DFT results

tetragonal Pd₂RuSc₃ (space group P4/mmm, no. 123), (101)-oriented surface, film thickness 9.2 Å by AM05 => density of states within about 0.2 eV of the Fermi level 0.660 states/eV per atom
tetragonal Ni₂TaMg (space group P4/mmm, no. 123), (110)-oriented surface, film thickness 8.7 Å by r2SCAN+rVV10 => density of states within about 0.2 eV of the Fermi level 0.542 states/eV per atom